TaNbCr₄ in F4̄3m, titanium substitutional on tantalum, 1/4 substitution | PBEsol | substitution energy: -0.14 eV